| formula | space group | case | theory | frequency of the lowest Γ-point optical mode (negative values denote imaginary frequencies) [cm-1] |
|---|---|---|---|---|
| InGaPSb | Pmm2, No. 25 | in the unit cell of InGaAsSb | r2SCAN meta-GGA | 38.96 |